Simulation summary

Calculations on an In atom (bonded to 5 O; 3.92 Å from the defect) at an O vacancy holding one H (charge -1; as H on metal; the missing O was bonded to 2 In and 1 Ga; nearest metals Ga at 1.9 Å, In at 2.0 Å, In at 3.1 Å, Zn at 3.1 Å and In at 3.8 Å) in InGaZnO₄ (amorphous, low density, 4.75 g/cm³) with LAK on r2SCAN geometries (remark: such values missed their lab check, which had only other elements; a learned potential made the glass; it may ionize in a larger cell; metals trap two of the electrons, and in HSE06 such forms are almost never as stable as charge +1) yield a C_Q(¹¹⁵In) of 198 MHz.